compound, space group, system, theory, V/N [Å³ per atom]
In₃GaAs₄, "R3m, no. 160", -, PET-OMat-S (machine-learned potential), 28.2
La₂Y₂Si₃, "P6̄m2, no. 187", pressure: 4.5 GPa, PET-OMAD-S (machine-learned potential), 28.3